rev-vdW-DF2 gives the decomposition of surface-bound CH3CHNCH3 to surface-bound CH3CNCH3 and hydrogen adatom on Ru(10-11) (remark: not checked against measurements) a reaction energy for separately adsorbed reactants and products of -0.64 eV.
optB88-vdW//rev-vdW-DF2 gives the reaction CH3OH* → CH3* + OH* on Mo(110) precovered with 6.2 Br per nm² (1.12 nm² cell) (remark: not checked against measurements) a reaction energy for separately adsorbed reactants and products of -1.34 eV.
RPBE//rev-vdW-DF2 predicts that the decomposition of surface-bound RhH(PF3)3 to surface-bound Rh(PF3)3 and hydrogen adatom on Rh(111) (remark: this method puts whole depositions too far uphill; a bond is so stretched that an adsorbate may be little more than its pieces) has a reaction energy for separately adsorbed reactants and products of -0.18 eV.
r2SCAN+rVV10 predicts that the reaction Co(CO)3(NO) → Co(CO)2(NO)* + CO on methyl-terminated amorphous SiO2 with residual OH (2.8 Si-CH3 and 1.4 OH per nm²), a model of SiOCH (1.45 nm² periodic slab model) (remark: not checked against measurements; one patch of a glass that a learned potential made; the slab may have a lower form) has an E(adsorbed products) − E(separated reactants) of 0.73 eV, a reaction energy between isolated reactants and isolated products of 1.11 eV and a by-product desorption energy of 0.38 eV.